Computed values

Formula; Symmetry; Functional; Volumetric mass density [g/cm^3]; E_hull (compound itself excluded from the hull) [meV per atom]; Cohesive energy per atom [eV atom⁻¹]
SnMgSe3; P4_2/mnm; r2SCAN+rVV10; 4.25; 79; 3.45